amorphous InGaZnO$_4$ capped with amorphous SiO$_2$, O vacancy with added H (charge +3; 3.0 Å into the amorphous InGaZnO4 from the interface; nearest its centre are H at 0.0 Å, O at 1.0 Å and Zn at 2.4 Å) in a stack by PBEsol on HSE06 geometries (remark: atoms' shifts narrowly missed their lab check; one small model of the interface; includes a wider rearrangement of the stack; an unsure alignment; atoms move off their sites; the passivant doesn't stay bonded at the defect) → defect-induced O 1s BE shift without final-state effects (one atom 3.0 Å from the defect center, 2nd highest signed value of the 3 site types there) 0.03 eV, defect-induced initial-state O 1s binding-energy shift for one atom 3.0 Å from the defect center (highest value among 3 site types at that distance) 0.76 eV, defect-induced O 1s BE shift in the initial-state approximation (one atom, 3.1 Å from the defect center) 0.65 eV, defect-induced In 3d BE shift in the initial-state approximation (one atom, 3.2 Å from the defect center) 0.02 eV, defect-induced O 1s BE shift in the initial-state approximation (one atom, 3.3 Å from the defect center) -0.21 eV, defect-induced In 3d BE shift in the initial-state approximation (one atom, 3.3 Å from the defect center) 0.14 eV
gaseous V(SH)2, name: bis(sulfanyl)vanadium by binary-encounter-Bethe (BEB) theory on Hartree-Fock orbitals with an ωB97M-V threshold (remark: not checked against measurements; its ionization threshold is unsure) → total ionization cross section at an incident electron energy of 10 eV 0.123 Å²